TiSnS2Se2 [P3m1], neutral Sn-on-Ti antisite, 24-atom cell; PBE+D3(BJ); average outward movement of the atoms coordinating the defect site 0.119 Å; maximum host-atom displacement Δr_max 0.183 Å